Calculated properties

We ran r²SCAN on Sr2AlNbO6 (I4/m) (remark: doubtful) and found that its formation energy is -3.30 eV per atom. When Ag2Rh3Sb (P-3m1) (+1.2% (0001) biaxial strain) is calculated with r²SCAN, the volume is 16.0 Å³ per atom. When MgGaTlSe2Te2 (C2) (+3% shear strain between [001] and [010]) is calculated with r2SCAN+SOC, the calculated smallest direct gap is 0.793 eV. We ran RS-DDH on ordered Sr0.75Ca0.25O (Pm-3m) (uniaxially strained by +0.5% along [001]) and found that its calculated smallest direct gap is 5.625 eV. When NiWTi2 (P4/mmm) is calculated with HSE, the calculated band gap is 0.00 eV. We ran GGA-PBEsol on Al8PAs3Sb4 (R3m) and found that its volume is 25.6 Å³ per atom. When AlYGaSn (Pmmm) is calculated with r²SCAN, the volume is 21.4 Å³ per atom. When Y2Br4ICl (Cm) is calculated with rVV10 (remark: without LO-TO splitting), the highest zone-center phonon frequency is 242 cm⁻¹. When Ba3Sb2O8 (R-3m) (-2.4% (0001) biaxial strain) is calculated with HSE, the lowest optical phonon at the zone centre (negative if imaginary) is -59.11 cm⁻¹. We ran MS1 on Ca2BaO3 (Immm) and found that its calculated smallest direct gap is 3.216 eV. When Zr3S3SeTe2 (P31m) is calculated with vdW-DF3-opt1, the density of states within about 0.2 eV of the Fermi level is 0.148 states/eV per atom. When Ga3Zn3SbAs2S3 (Cm) is calculated with GGA-PBEsol, the hole mass (harmonic mean over directions) is 0.141 m_e, the shear modulus (Hill average) is 36.35 GPa, the Young's modulus (Hill average) is 92.36 GPa, the highest zone-centre vibration of the computed cell is 310.6 cm⁻¹, the energy of mixing from ZnGaAsS and ZnGaSbS in the R3m structure is 2.626 meV/atom and the Poisson's ratio (Hill average) is 0.271.